Calculated properties

When O₅SiV₂ (I4₁/amd, No. 141) is calculated with DFT (r2SCAN), the energy of formation is -2.8 eV per atom.

When Ga2SiTe (I-42d) is calculated with DFT (r2SCAN), the energy of formation is -0.2 eV per atom.

We ran DFT (r2SCAN) on AlHfTi (P6₃/mmc, No. 194) and found that its energy of formation is -0.3 eV per atom.

We ran DFT (r2SCAN) on Fe₃Zn₁₀ (Fmm2, No. 42) and found that its energy of formation is 0.0 eV per atom.

When SSeTa₄ (P4mm, No. 99) is calculated with r²SCAN+rVV10, the energy of formation is -0.6 eV per atom.

We ran DFT (r2SCAN) on TaW (Cmmm, No. 65) and found that its energy of formation is -0.1 eV per atom.

When InScTe₃ (Cmc2₁, No. 36) is calculated with HSE06+D3, the energy of formation is -0.9 eV per atom.

We ran r²SCANh on sodium orthostannate (P1̄, No. 2) and found that its energy of formation is -1.7 eV per atom.

When AgGaHg₂Te₄ (I4̄2m, No. 121) is calculated with hybrid DFT (HSE06), the energy of formation is -0.3 eV per atom.

When GdO₄Ru (C2/c, No. 15) is calculated with DFT (r2SCAN), the energy of formation is -2.2 eV per atom.

When Ag2CuSbS4 (I-42m) is calculated with DFT (r2SCAN), the energy of formation is -0.2 eV per atom.

We ran hybrid DFT (HSE06) on Cd₂SSe (Pna2₁, No. 33) and found that its energy of formation is -0.8 eV per atom.

When Ba₃Cl₄F₄Pb (P4mm, No. 99) is calculated with rev-vdW-DF2, the energy of formation is -3.1 eV per atom.

When half-Heusler BiNiSc (F4̄3m, No. 216) is calculated with r²SCAN+rVV10, the energy of formation is -0.7 eV per atom.

When Al₃CuSb₂Te₂ (P4̄m2, No. 115) is calculated with hybrid DFT (HSE06), the energy of formation is -0.4 eV per atom.

When Ga₃O₇V (R3m, No. 160) is calculated with DFT (r2SCAN), the energy of formation is -2.2 eV per atom.